Calculated properties

Formula, System, Theory, Remark, ΔE for moving the solute from an interstitial site in bulk Al3Sc to the segregation site (negative = downhill) [eV]
interstitial B at the coincidence interface of Al3Sc(111) with N-terminated WC-type TaN(0001), "solute at the most stable interstitial site, one per 0.87 nm², 1:4 coincidence cell, 0° rotation, TaN strained by -1.6% and -1.6%", DFT-r2SCAN, "not checked against measurements; an idealized interface, with no sites tried inside the TaN", 0.14
interstitial O at the coincidence interface of Al3Sc(111) with O-terminated α-quartz SiO2(0001), "most stable interstitial site, one solute atom per 0.87 nm², matched at 3:4 surface cells, rotated by 30°, SiO2 strained by 1.7% and 1.7%", DFT-r2SCAN, "not checked against measurements; an idealized interface, with no sites tried inside the SiO2; the partner has distorted; a lower structure may exist", -2.17
interstitial H at the Σ11 (113)[1-10] symmetric tilt grain boundary in L12 Al3Sc, "most stable interstitial segregation site, A = 1.11 nm² per solute atom", DFT-r2SCAN, not checked against measurements, -0.81